{"compound": "PtIr4CeSi2", "space_group": "Immm", "method": "r2SCAN", "net magnetization [μB/atom]": 0.03}
{"compound": "GdIBr", "space_group": "P-3m1", "method": "r2SCAN+rVV10", "net magnetization [μB/atom]": 0.00}
{"compound": "Th2Se3S", "space_group": "Pmn2_1", "method": "r2SCAN+rVV10", "net magnetization [μB/atom]": 0.00}
{"compound": "TlMg2Br6", "space_group": "P-1", "method": "r2SCAN+rVV10", "net magnetization [μB/atom]": 0.00}